When tetragonal MgMn2F6 (magnesium manganese fluoride) (P42/mnm, No. 136) is calculated with r2SCAN+U, the largest atomic moment is 4.26 μB, the magnetisation is 0.00 T and the lead of parallel spins over the best other order is -7.3 meV per magnetic atom. We ran r2SCAN+rVV10 on hexagonal NaLa3I4 (sodium lanthanum iodide) (P63mc, No. 186) and found that its largest atomic moment is 0.18 μB, its magnetisation is 0.07 T, its size of the spin polarisation at Fermi level is 45 % and its lead of parallel spins over the best other order is 10 meV per magnetic atom. When orthorhombic CsAgTiF7 (cesium silver titanium fluoride) (Cmcm, No. 63) is calculated with r2SCAN+U, the largest atomic moment is 0.41 μB, the magnetisation is 0.00 T and the lead of parallel spins over the best other order is -25 meV per magnetic atom. We ran r2SCAN+U on monoclinic MgV2F6 (magnesium vanadium fluoride) (P21, No. 4) and found that its largest atomic moment is 2.25 μB, its magnetisation is 0.00 T and its lead of parallel spins over the best other order is -35 meV per magnetic atom. When trigonal Mn-Ir-Ga compound MnIrGa (P3m1, No. 156) is calculated with PBE, the largest atomic moment is 3.21 μB, the magnetisation is 0.00 T, the size of the spin polarisation at Fermi level is 0.0 % and the lead of parallel spins over the best other order is -113 meV per magnetic atom. When triclinic Li4V3O7 (lithium vanadium oxide) (P1, No. 1) is calculated with r2SCAN+U, the largest atomic moment is 1.43 μB, the magnetisation is 0.10 T and the lead of parallel spins over the best other order is -27 meV per magnetic atom. We ran PBE on NiMn2O4Br (P4/nmm) and found that its largest atomic moment is 3.06 μB, its magnetisation is 0.63 T, its size of the spin polarisation at Fermi level is 100 % and its lead of parallel spins over the best other order is 54.7 meV per magnetic atom. We ran r2SCAN+U on monoclinic YBi3Fe4O12 (yttrium bismuth iron oxide) (Pm, No. 6) and found that its largest atomic moment is 3.79 μB, its magnetisation is 0.00 T and its lead of parallel spins over the best other order is -146 meV per magnetic atom. We ran r2SCANh on orthorhombic Ba2MnO3 (barium manganese oxide) (C2221, No. 20) and found that its largest atomic moment is 3.77 μB, its magnetisation is 0.00 T and its lead of parallel spins over the best other order is -133 meV per magnetic atom. We ran r2SCAN+U on orthorhombic Sr5FeCr2O8 (strontium iron chromium oxide) (Pmmm, No. 47) and found that its largest atomic moment is 3.37 μB, its magnetisation is 0.00 T and its lead of parallel spins over the best other order is -184 meV per magnetic atom. When tetragonal CaCrN (calcium chromium nitride) (P42/mmc, No. 131) is calculated with r2SCAN, the largest atomic moment is 2.39 μB, the magnetisation is 0.00 T, the size of the spin polarisation at Fermi level is 0.0 % and the lead of parallel spins over the best other order is -161 meV per magnetic atom. When orthorhombic Li2CoO2 (lithium cobalt oxide) (Immm, No. 71) is calculated with r2SCAN, the largest atomic moment is 2.49 μB, the magnetisation is 0.00 T and the lead of parallel spins over the best other order is -6 meV per magnetic atom. When monoclinic VMnB2 (vanadium manganese boride) (Cc, No. 9) is calculated with r2SCAN, the largest atomic moment is 2.23 μB, the magnetisation is 0.65 T, the size of the spin polarisation at Fermi level is 33 % and the lead of parallel spins over the best other order is 35.6 meV per magnetic atom. We ran r2SCAN on CuAs2O6 (C2/m) and found that its largest atomic moment is 0.73 μB, its magnetisation is 0.00 T and its lead of parallel spins over the best other order is -12.3 meV per magnetic atom. We ran r2SCAN on tetragonal MnZn2As2 (manganese zinc arsenide) (P-4m2, No. 115) and found that its largest atomic moment is 4.11 μB, its magnetisation is 0.00 T and its lead of parallel spins over the best other order is -134 meV per magnetic atom. When orthorhombic Cs2CuF4 (cesium copper fluoride) (Cmce, No. 64) is calculated with PBE, the largest atomic moment is 0.69 μB, the magnetisation is 0.08 T and the lead of parallel spins over the best other order is 0.0 meV per magnetic atom. When triclinic V2F5 (vanadium fluoride) (P-1, No. 2) is calculated with r2SCAN+U, the largest atomic moment is 2.10 μB, the magnetisation is 0.69 T and the lead of parallel spins over the best other order is 2 meV per magnetic atom. When orthorhombic Rb2NiP2 (rubidium nickel phosphide) (Cmcm, No. 63) is calculated with r2SCAN, the largest atomic moment is 0.15 μB, the magnetisation is 0.05 T and the size of the spin polarisation at Fermi level is 46 %. We ran r2SCAN+U on triclinic Sc2V7O10 (scandium vanadium oxide) (P1, No. 1) and found that its largest atomic moment is 2.17 μB, its magnetisation is 0.00 T and its lead of parallel spins over the best other order is -262 meV per magnetic atom. When hexagonal Fe6NbGe4Si2 (P6/mmm, No. 191) is calculated with PBE, the largest atomic moment is 1.53 μB, the magnetisation is 0.00 T, the size of the spin polarisation at Fermi level is 0.0 % and the lead of parallel spins over the best other order is -27 meV per magnetic atom. When rhombohedral Ni3Cr2S6 (nickel chromium sulfide) (R-3, No. 148) is calculated with r2SCAN+rVV10, the largest atomic moment is 2.61 μB, the magnetisation is 0.28 T and the lead of parallel spins over the best other order is -90 meV per magnetic atom. When monoclinic NiVO3 (nickel vanadium oxide) (C2/m, No. 12) is calculated with r2SCAN, the largest atomic moment is 1.60 μB, the magnetisation is 0.00 T and the lead of parallel spins over the best other order is -17 meV per magnetic atom. When cubic K2AgNiF6 (potassium silver nickel fluoride) (Fm-3m, No. 225) is calculated with r2SCAN, the largest atomic moment is 1.33 μB, the magnetisation is 0.08 T, the size of the spin polarisation at Fermi level is 100 % and the lead of parallel spins over the best other order is 59 meV per magnetic atom. When NaEuHf2O6 (Cmmm) is calculated with r2SCAN, the largest atomic moment is 6.18 μB, the magnetisation is 0.53 T, the size of the spin polarisation at Fermi level is 87 % and the lead of parallel spins over the best other order is 7 meV per magnetic atom.